Computed values

[rev-vdW-DF2] (2×1)-reconstructed Si(100) surface with each dimer capped by one NH2 and one H and all NH2 on the same side of the row, band of the Hf-Cl stretch of Cl bonded to Hf (mixed with the motion of the slab's own bonds; the higher in wavenumber of 2 such; one mode per cell) at the reacting site after the step N-H* + HfCl4 → N-HfCl3* + HCl, 1.2 nm² supercell (remark: the product may have lower forms): d_avg of the bonds involved in the stretching mode = 2.332 Å
[r²SCAN+rVV10] (101) surface of α-cristobalite SiO2 with 4.9 NH2 groups per nm², band of the N-C stretch of CH3 bonded to N (mixed with the N-C stretch of CH2 bonded to C and N; skeletal bend at Hf bonded to five N; the higher in wavenumber of 2 such; one mode per cell) at the reacting site after the step N-H* + Hf(NEtMe)4 → N-Hf(NEtMe)3* + HNEtMe, 1.6 nm² supercell (remark: one of several forms of this termination; the product may have lower forms): d_avg of the bonds involved in the stretching mode = 1.457 Å, Cartesian force constant of the bonded pair projected onto the bond axis = 19.2 eV/Å², contrib. of named motion to band = 27 %